Calculated properties

Formula	Space group	Case	Method	Remark	Result
MgPd2Au5	Pbam	-	optB88-vdW	-	average DOS within approximately ±0.4 eV of the Fermi level 0.282 states/eV per atom
ErS	Fm-3m	(001) surface, 10.9 Å film	MACE-MPA-0 (machine-learned potential)	not the ground state	E_surf 0.41 J m⁻²